First-principles data

When BP(100) on top of hexagonal CdSe(10-10) is calculated with r2SCAN+rVV10, the work of separation is 1.52 J/m², the shortest distance across is 2.04 Å and the interface dipole is 0.797 eV. When P42/mnm MgSb2O6(001) on P-421m BaSe3(001) is calculated with r2SCAN+rVV10, the work of separation is 1.16 J/m², the shortest distance across is 1.81 Å and the interface dipole is -0.541 eV. We ran r2SCAN+rVV10 on CsS(101) on top of cubic CdSe(110), lattice match 2 and found that its work of separation is 0.169 J/m², its shortest distance across is 3.62 Å and its interface dipole is -1.94 eV. When HfSi2(001) on top of rhombohedral LaAlO3(10-14) is calculated with r2SCAN+rVV10 (remark: this method failed a lab check: work of separation), the work of separation is 1.13 J/m². We ran r2SCAN+rVV10 on TmIn3(110) on top of YScO3(001), lattice match 2 (remark: this method failed a lab check: work of separation) and found that its work of separation is 1.61 J/m². We ran r2SCAN+rVV10 on hexagonal CdSe(0001)A on top of Xe(111) and found that its work of separation is 0.198 J/m², its shortest distance across is 4.18 Å and its interface dipole is 0.202 eV. We ran r2SCAN+rVV10 on Ag(111) on top of GaP(110), lattice match 3 (remark: this method failed a lab check: work of separation) and found that its work of separation is 1.23 J/m². When GaP(110) on top of InGaSb2(100) [zincblende (110)] is calculated with r2SCAN+rVV10, the work of separation is 0.735 J/m², the shortest distance across is 2.56 Å and the interface dipole is 0.375 eV.